Calculated properties

Formula & Symmetry & System & Functional & Result \\
\hline
trigonal As1 Bi1 Ga1 O6 & No. 163 & - & r2SCAN & CIELAB lightness L* 49; colour parameter a* -5; yellowness (b*) 2; C* (CIELAB color) 5 \\
tetragonal Cu1 Y2 Zr1 & No. 123 & - & r2SCAN & CIELAB lightness L* 80; colour parameter a* 3; yellowness (b*) 3; C* (CIELAB color) 4 \\
rhombohedral Ag2 O11 Ta4 & No. 167 & - & r2SCAN & bulk modulus under hydrostatic loading 187 GPa \\
monoclinic Na2 Pb1 Pu1 Se4 & No. 10 & - & r2SCAN+rVV10 shifted to the HSE06 gap & n (λ = 589 nm, E at 5° to c) 2.61; index of refraction at 589 nm approximately perpendicular to the bc-plane 2.73; n$_{b}$(589 nm) 2.83 \\
CeTh4O10 & R-3m & - & r2SCAN & in-plane electron effective mass m*$_{ab}$ 7.4 m0 \\
hexagonal Ga3 In1 & No. 194 & - & r2SCAN & free-carrier plasma frequency 10.17 eV; v$_{F}$,rms 14.3 ×10⁵ m/s; λ × ρ$_{0}$ 7.02 ×10⁻¹⁶ Ω m²; minimum unscreened plasma frequency 9.44 eV; maximum plasma frequency 11.48 eV; resistivity–mean free path product along the best axis 5.60 ×10⁻¹⁶ Ω m² \\
cubic Mg1 Pt1 & No. 221 & - & r2SCAN & 5d-projected electron count per Pt site in the occupied bands 9.4; E$_{F}$-referenced center of mass of the occupied Pt 5d partial DOS -3.45 eV \\
orthorhombic Mo6 Ta1 V1 & No. 65 & - & r2SCAN & electronic DOS at the Fermi energy 0.44 per eV per atom \\
tetragonal Mg1 Pb1 Ra1 & No. 129 & - & r2SCAN & density of states at the Fermi energy including spin-orbit interaction 0.06 per eV per atom \\
tetragonal thallium dihydrogen arsenate (TlH$_{2}$AsO$_{4}$) & No. 122 & - & r2SCAN & electric field gradient V$_{zz}$ at Tl -2.97 ×10²¹ V/m²; Tl-site field-gradient asymmetry parameter 0.00; electric field gradient V$_{zz}$ at H 0.45 ×10²¹ V/m²; H-site field-gradient asymmetry parameter 0.18; magnitude of the H quadrupole coupling constant 0.031 MHz; highest zero-field quadrupole resonance frequency of the H nuclei 0.025 MHz \\
triclinic C$_{18}$H$_{14}$MnN$_{8}$O$_{4}$ & No. 2 & - & r2SCAN+rVV10 & hole mass along an axis tilted 15° from [1$\bar{1}$0] 42 m0 \\
vacancy-ordered double perovskite cesium hexabromoplatinate & No. 225 & - & r2SCAN+rVV10 & bandgap pressure coefficient α$_{P}$ -136 meV/GPa; calculated bandgap volume deformation potential α$_{V}$ 2.12 eV; calculated slope of the minimum direct gap vs. ln(V/V$_{0}$) 2.05 eV; bulk modulus under hydrostatic loading 15.6 GPa \\
AgZn3F8 & Cm & - & r2SCAN & electric field gradient V$_{zz}$ at Ag 16.0 ×10²¹ V/m²; Ag-site field-gradient asymmetry parameter 0.22 \\
Pb2HIO6 & P1 & - & r2SCAN shifted to the HSE06 gap & static index of refraction (electronic only) 2.06; electronic part of the relative permittivity (ε$_{el}$) 4.26; n at 589 nm 2.12; birefringence Δn at long wavelengths 0.045; optical birefringence at 589 nm 0.047; V$_{d}$ 27 \\
monoclinic F3 Mn8 O13 & No. 6 & - & r2SCAN+U & average Bader charge of Mn 2.00 e; average Bader charge of O -1.06 e; average Bader charge of F -0.73 e \\
Au6Zn12Ga & R-3 & - & r2SCAN & average Bader volume of Au 21.1 Å3; average Bader volume of Zn 13.7 Å3; average Bader volume of Ga 13.3 Å3 \\
tetragonal Ge3 Ir1 Ni4 Y2 & No. 115 & Mössbauer hyperfine parameters of 193Ir & r2SCAN & Ir Mössbauer shift δ (w.r.t. Ir metal) 0.80 mm/s \\
LaScMnGe2 & I-4m2 & - & r2SCAN & 3d-projected electron count per Mn site in the occupied bands 5.5; E$_{F}$-referenced center of mass of the occupied Mn 3d partial DOS -3.28 eV; 4s-projected electron count per Ge site in the occupied bands 1.4; E$_{F}$-referenced center of mass of the occupied Ge 4s partial DOS -8.66 eV; 4p-projected electron count per Ge site in the occupied bands 3.2; E$_{F}$-referenced center of mass of the occupied Ge 4p partial DOS -2.45 eV \\
orthorhombic Ge1 Hf2 Rh5 & No. 55 & - & r2SCAN & average volume per atom 15 A^3/atom \\
MgFe2 & P63/mmc & - & r2SCAN & shear modulus G 55.9 GPa; elastic modulus 141 GPa; Poisson's ratio (μ) 0.26; mass per unit volume 5.20 g/cm^3; bulk modulus under hydrostatic loading 96.3 GPa; universal anisotropy factor A$_{U}$ 0.02 \\
rhombohedral Ce3 Np1 S8 Tl3 & No. 166 & - & r2SCAN+rVV10 & NN Np–S separation 2.72 Å; NN Ce–S separation 2.84 Å; NN Tl–S separation 3.24 Å \\
rhombohedral lead phosphate & - & - & r2SCAN+rVV10 & 2p-projected electron count per O site in the occupied bands 5.0; occupied O 2p band centre relative to the VBM -2.94 eV \\
monoclinic O23 Pb8 Ti8 & No. 6 & - & r2SCAN+U & B$_{0}$ 63 GPa \\
monoclinic Nb10 Ti1 & No. 12 & - & r2SCAN & absorption cross section per unit volume of a small sphere in water from 400 to 700 nm 14 μm²/μm³; absorption cross section per unit volume of a small sphere in water from 700 to 1350 nm 4.0 μm²/μm³ \\